DFT results

N_{O} in anatase TiO2 in I41/amd (net spin 0 μB at charge +5 and 1 μB at charge +4) was studied in HSE06 (remark: it has rearranged away from the named sites; one charge is never the lowest (negative U); such energies were too low in their lab check), where its vertical photoionization energy for electron emission from charge state +4 equals 2.92 eV.